La4PdPt3Si4 (P1), P1 site ordering by PBEsol => calculated band gap 0.0 eV